{"formula": "monoclinic TiCsP2O7", "sg": "P21/c, No. 14", "xc": "r2SCAN+U shifted to the HSE06 gap", "long-wavelength limit of the optical refractive index n∞": 1.66, "high-frequency dielectric constant": 2.76, "index of refraction at 589 nm": 1.68, "Δn(λ → ∞)": 0.048, "birefringence value (Δn) at λ = 589 nm": 0.054, "Abbe no.": 49}
{"formula": "monoclinic Pd2ZnK2O6", "sg": "C2/m, No. 12", "xc": "r2SCAN shifted to the HSE06 gap", "long-wavelength limit of the optical refractive index n∞": 2.28, "high-frequency dielectric constant": 5.21, "index of refraction at 589 nm": 2.43, "Δn(λ → ∞)": 0.344, "birefringence value (Δn) at λ = 589 nm": 0.426, "Abbe no.": 11}
{"formula": "rhombohedral LaHI2", "sg": "R3m, No. 160", "xc": "r2SCAN+rVV10 shifted to the HSE06 gap", "long-wavelength limit of the optical refractive index n∞": 2.23, "high-frequency dielectric constant": 4.96, "index of refraction at 589 nm": 2.32, "Δn(λ → ∞)": 0.012, "birefringence value (Δn) at λ = 589 nm": 0.018, "Abbe no.": 18}
{"formula": "TiWO4", "sg": "Cmmm", "xc": "r2SCAN+U shifted to the HSE06 gap", "long-wavelength limit of the optical refractive index n∞": 2.90, "high-frequency dielectric constant": 8.44, "index of refraction at 589 nm": 2.30, "Δn(λ → ∞)": 0.604, "birefringence value (Δn) at λ = 589 nm": 1.079, "threshold energy for direct absorption of 1 per micrometer [eV]": 0.71}